First-principles data

iron cobalt gallium silicide (FeCoGaSi) (F-43m), (110) surface, 3.9 Å thick film by HSE06 (remark: doubtful: the cells may be in different spin or electronic states, so their differences needn't come from the stated change) → density of states within about 0.2 eV of the Fermi level 0.096 states/eV per atom
intermetallic ScAuZnAl (F-43m), (110) surface, 11.4 Å thick film by HSE06 → density of states within about 0.2 eV of the Fermi level 0.289 states/eV per atom